Calculated properties

magnesium cadmium zinc selenide (MgCd$_2$Zn$_2$Se$_5$) (R3m), neutral vacancy on the Cd sublattice (V$_\text{Cd}$) (site 1 of 2), 40-atom cell, from the pure elements | DFT (LDA) (remark: doubtful: it includes the strain energy of another functional's geometry) | defect formation energy 3.29 eV
CoAgAl2 (Fm-3m), neutral Al-on-Ag antisite, 32-atom cell, from the pure elements | DFT-r2SCAN | defect formation energy -0.31 eV
TaNb$_7$AsP$_7$ (P2), neutral vacancy on the Nb sublattice (V$_\text{Nb}$) (site 3 of 5), 32-atom cell, from the pure elements | DFT-PBEsol | defect formation energy 4.56 eV
intermetallic V$_4$Cr$_3$Ga (P4/mmm), neutral antisite Cr on the Ga sublattice (Cr$_\text{Ga}$), 32-atom cell, from the pure elements | TM (remark: doubtful: it includes the strain energy of another functional's geometry) | defect formation energy 0.60 eV
sodium silver hafnium sulfide (NaAg$_3$HfS$_4$) (P-43m), neutral vacancy on the Hf sublattice (V$_\text{Hf}$), 36-atom cell, from the pure elements | DFT-r2SCAN | defect formation energy 8.32 eV
indium cobalt titanium sulfide (InCoTiS$_3$) (P2$_1$/m), neutral antisite In on the Co sublattice (In$_\text{Co}$), 36-atom cell, from the pure elements | PET-OMat-S (machine-learned potential) | defect formation energy 1.54 eV
michenerite (PdBiTe), neutral vacancy on the Te sublattice (V$_\text{Te}$), 24-atom cell, from the pure elements | rev-vdW-DF2 | defect formation energy 2.06 eV
intermetallic TiCo$_2$Al$_3$ (P4/mmm), neutral antisite Ti on the Al sublattice (Ti$_\text{Al}$) (8-fold site), 24-atom cell, from the pure elements | SevenNet-l3i5 (machine-learned potential) | defect formation energy 0.16 eV
ordered In$_{0.75}$Al$_{0.25}$P (R-3m), neutral H interstitial defect (H$_\text{i}$), 32-atom cell, from the pure elements | DFT (LDA) (remark: doubtful: it includes the strain energy of another functional's geometry) | defect formation energy -0.07 eV
barium indium antimonide (BaIn$_2$Sb) (P4mm), neutral antisite In on the Ba sublattice (In$_\text{Ba}$), 32-atom cell, from the pure elements | DFT-PBEsol | defect formation energy 2.46 eV
magnesium rhodium germanide (MgRh$_4$Ge$_6$) (I-42m), neutral vacancy on the Ge sublattice (V$_\text{Ge}$) (site 2 of 2), 33-atom cell, from the pure elements | DFT-r2SCAN | defect formation energy 2.06 eV
intermetallic IrCu$_2$Al$_9$ (P4/mmm), neutral vacancy on the Al sublattice (V$_\text{Al}$) (site 1 of 4), 48-atom cell, from the pure elements | DFT-PBEsol | defect formation energy 0.46 eV